Calculated properties

| Crystal | Case | Theory | Remark | Optical permittivity along a | Optical permittivity along b | Optical permittivity along c |
|---|---|---|---|---|---|---|
| anatase TiO2 with 2 Al for Ti and 1 O vacancy in 8 formula units | lowest arrangement found, (001) film at +2% biaxial strain, space group P-1, the ideal anatase cell's axes a ≤ b | PBEsol | the same calculation in PBEsol on the r2SCAN+rVV10 structure missed its lab check | 5.33 | 5.25 | 5.33 |
| TiO$_{2}$ in the rutile structure | (101) film at -1% biaxial strain, space group P21/c, the ideal rutile cell's axes | PBEsol | the same calculation in PBEsol on the r2SCAN+rVV10 structure missed its lab check | 7.44 | 7.40 | 8.79 |
| a (001) superlattice of anatase TiO2 and GeO2 | 1 and 1 cation planes in turn, stress-free, space group I-4m2, the ideal anatase cell's axes a ≤ b | PBEsol on r2SCAN+rVV10 geometries | this method missed its lab check | 5.29 | 5.29 | 5.36 |
| BaSnO$_{3}$ in its perovskite form | (001) film at +3% biaxial strain, space group Fmmm, pseudocubic axes a ≤ b | PBEsol on r2SCAN+rVV10 geometries | this method missed its lab check; its symmetry isn't settled | 5.43 | 5.40 | 5.27 |